Computed values

According to harmonic transition-state theory on optB88-vdW//rev-vdW-DF2, the reaction CHOH* → CH* + OH* on Ru(10-15) (remark: the same calculation in rev-vdW-DF2 missed its lab check on barriers) has a log10 of the forward rate constant in s⁻¹ (200 °C) of 7.5, a log10 of the forward rate constant in s⁻¹ (300 °C) of 8.3, a log10 of the forward rate constant in s⁻¹ (400 °C) of 8.9 and a log10 of the backward rate constant in s⁻¹ (300 °C, per site at unit coverages) of -4.3.
According to harmonic transition-state theory on rev-vdW-DF2, the formation of Mo(NH₃)* and CO* from Mo(NH₃)(CO)* on the Mo/N-terminated (001) facet of β-phase Mo₂N (remark: this method missed its lab check on barriers) has a log10 of the forward rate constant in s⁻¹ (200 °C) of 7.8, a log10 of the forward rate constant in s⁻¹ (300 °C) of 8.7, a log10 of the forward rate constant in s⁻¹ (400 °C) of 9.3 and a log10 of the backward rate constant in s⁻¹ (300 °C, per site at unit coverages) of 8.2.
According to harmonic transition-state theory on optB88-vdW//rev-vdW-DF2, the reaction Mo(CH3C(CH2)(CH3)N)((CH3)3CN)(N(CH3)2)2* → Mo((CH3)3CN)(N(CH3)2)2* + CH3C(CH2)(CH3)N* on Mo(321) (remark: the same calculation in rev-vdW-DF2 missed its lab check on barriers) has a log10 of the forward rate constant in s⁻¹ (200 °C) of 3.5, a log10 of the forward rate constant in s⁻¹ (300 °C) of 5.1, a log10 of the forward rate constant in s⁻¹ (400 °C) of 6.3 and a log10 of the backward rate constant in s⁻¹ (300 °C, per site at unit coverages) of -10.4.
According to harmonic transition-state theory on r2SCAN+rVV10//rev-vdW-DF2, the reaction HF* + O* → OH* + F* on Ir(211) (remark: the same calculation in rev-vdW-DF2 missed its lab check on barriers) has a log10 of the forward rate constant in s⁻¹ (200 °C, per site at unit coverages) of 11.4, a log10 of the forward rate constant in s⁻¹ (300 °C, per site at unit coverages) of 11.3, a log10 of the forward rate constant in s⁻¹ (400 °C, per site at unit coverages) of 11.2 and a log10 of the backward rate constant in s⁻¹ (300 °C, per site at unit coverages) of 6.5.